Computed values

Calculations on a Ga atom (bonded to 4 O at 1.84 to 1.87 Å) in amorphous InGaZnO4 (cooled at 3 K/ps) (defect-free, quenched sample 3) with HSE06 on r2SCAN geometries (remark: such values missed their lab check; a learned potential made the glass; the sign means little, as η is near 1) yield a ⁷¹Ga C_Q of -15.0 MHz.
With r2SCAN, we obtain for a Ga atom (bonded to 5 O; 3.83 Å from the defect) at an O vacancy (charge +2; the missing O was bonded to 3 In and 1 Ga; nearest metals In at 2.2 Å, Ga at 2.3 Å, In at 2.5 Å, In at 2.6 Å and Ga at 3.8 Å) in amorphous In-Ga-O with In:Ga = 1:1 (remark: such values missed their lab check; a learned potential made the glass) a ⁷¹Ga C_Q of 19.5 MHz and an EFG tensor asymmetry of 0.72.
With HSE06 on r2SCAN geometries, we obtain for a Ga atom (bonded to 4 O at 1.82 to 1.89 Å) (the higher in coupling of 2 such) in amorphous form of Ga₂O₃ (quenched structure 3, no defects) (remark: such values missed their lab check; a learned potential made the glass) a ⁷¹Ga C_Q of 25.0 MHz.
With r2SCAN, we obtain for a Ga atom (neighbours O at 1.80, 1.83, 1.86 and 1.89 Å; nearest metal Ga at 3.13 Å; 2.51 Å from the defect) at interstitial H (charge +1; as a hydroxyl; nearest metals Ga at 2.5 Å, In at 2.7 Å, In at 3.0 Å, In at 3.3 Å and Zn at 3.5 Å) in amorphous In-Ga-Zn oxide (In:Ga:Zn = 2:1:1) (remark: such values missed their lab check; a learned potential made the glass) a ⁷¹Ga C_Q of 20.8 MHz and an EFG tensor asymmetry of 0.42.
Calculations on a Ga atom (bonded to 4 O; 3.87 Å from the defect) at an O vacancy holding one H (charge +1; as H on metal; the missing O was bonded to 4 In; nearest metals In at 2.1 Å, In at 2.3 Å, In at 2.3 Å, In at 2.5 Å and Ga at 3.5 Å) in amorphous In-Ga-Zn oxide (In:Ga:Zn = 3:1:2) with HSE06 on r2SCAN geometries (remark: such values missed their lab check; a learned potential made the glass) yield a ⁷¹Ga C_Q of 12.8 MHz.
With HSE06 on r2SCAN geometries, we obtain for a Ga atom (bonded to 5 O at 1.79 to 2.22 Å) in amorphous Ga-Zn-O with Ga:Zn = 5:1 (quenched structure 1, no defects) (remark: such values missed their lab check; a learned potential made the glass; the sign means little, as η is near 1) a ⁷¹Ga C_Q of 25.1 MHz.
Calculations on a Ga atom (bonded to 4 O; 3.95 Å from the defect) at an O vacancy (charge 0; the missing O was bonded to 3 In and 1 Ga; nearest metals In at 1.4 Å, Ga at 2.1 Å, In at 2.3 Å, In at 2.6 Å and Zn at 3.3 Å) in amorphous In-Ga-Zn oxide (In:Ga:Zn = 3:2:1) with HSE06 on r2SCAN geometries (remark: such values missed their lab check; a learned potential made the glass; it may ionize in a larger cell) yield a ⁷¹Ga C_Q of 26.2 MHz.
Calculations on a Ga atom (bonded to 4 O at 1.81 to 1.90 Å) in a-In–Ga–Zn–O with cation ratio In:Ga:Zn = 5:1:6 (quenched structure 1, no defects) with r2SCAN with semicore states (remark: such values missed their lab check; a learned potential made the glass) yield a ⁷¹Ga C_Q of 21.7 MHz.
With r2SCAN, we obtain for a Ga atom (bonded to 4 O; 3.94 Å from the defect) at interstitial H (charge -1; as H on metal; nearest metals Ga at 1.5 Å, Zn at 2.6 Å, Ga at 3.0 Å, Ga at 3.0 Å and Ga at 3.1 Å) in a-In–Ga–Zn–O with cation ratio In:Ga:Zn = 1:3:2 (remark: such values missed their lab check; a learned potential made the glass; usually not the lowest form at this charge) a ⁷¹Ga C_Q of -19.8 MHz and an EFG tensor asymmetry of 0.77.
Calculations on a Ga atom (bonded to 4 O; to 5 O without the defect; 2.76 Å from the defect) at interstitial H (charge +1; as a hydroxyl; nearest metals Ga at 2.4 Å, Ga at 2.4 Å, Ga at 2.7 Å, Ga at 2.8 Å and Ga at 3.2 Å) in a-In–Ga–Zn–O with cation ratio In:Ga:Zn = 1:2:1 with r2SCAN (remark: such values missed their lab check; a learned potential made the glass; includes a lasting rearrangement of the glass; the sign means little, as η is near 1) yield a ⁷¹Ga C_Q of -16.0 MHz and an EFG tensor asymmetry of 0.99.
Calculations on a Ga atom (bonded to 4 O; 3.26 Å from the defect) at an O vacancy holding one H (charge -1; as H on metal; the missing O was bonded to 4 In; nearest metals In at 2.0 Å, In at 2.1 Å, In at 2.2 Å, In at 2.8 Å and Ga at 3.3 Å) in amorphous In-Ga-O with In:Ga = 1:2 with HSE06 on r2SCAN geometries (remark: such values missed their lab check; a learned potential made the glass; metals trap two of the electrons, and in HSE06 such forms are almost never as stable as charge +1) yield a ⁷¹Ga C_Q of 7.7 MHz.